Compound & System & Functional & Remark & Result \\
\hline
gas-phase reaction AlCl2(NiPr2) → AlCl2(NHiPr) + propene & - & CCSD(T)//PBE0-D3(BJ) & not checked against measurements & one-step enthalpy of the transition state relative to the reactants at 298 K 295.1 kJ mol⁻¹ \\
the gas-phase reaction V(OEt)4 + NH3 → V(NH2)(OEt)3 + EtOH & - & PBE0-D3(BJ) & not checked against measurements; the barrier from the reactants' complex may be much higher & single-step enthalpy barrier at 298 K from separated reactants 48.8 kJ mol⁻¹; entropy change from separated reactants to the transition state of one step (298 K, 1 bar) -171 J/(mol K) \\
gas-phase reaction Al(CH3)3 + cyclo[NHSiH2NHSiH2] → Al(cyclo[NSiH2NHSiH2])(CH3)2 + CH4 & second reactant: a molecular model of a silazane ring of two Si; surface modeled: silicon nitride & ωB97M-V//ωB97X-D3(BJ) & not checked against measurements; a structure keeps a stray imaginary mode & Δ‡H at 298 K (singlet PES, referenced to separated reactants) 6.8 kJ mol⁻¹ \\
homogeneous gas reaction SiH2Cl2 + CH3 → SiHCl2 + CH4 (abstraction route) & - & PBE0-D3(BJ)//ωB97X-D3(BJ) & the same calculation in ωB97M-V missed its lab check on activation energies & enthalpy barrier at 298 K with respect to the free reactants on the doublet potential energy surface 10.1 kJ mol⁻¹ \\